- Ti$_3$Ir$_2$NiAl$_3$ in P$\bar{6}$2m: DFT (r2SCAN) atomic volume 14.7 Å³/atom
- TaAsO$_5$ in P4/nmm, -3.6% [110] uniaxial strain: PET-OMAD-S (machine-learned potential) atomic volume 12.8 Å³/atom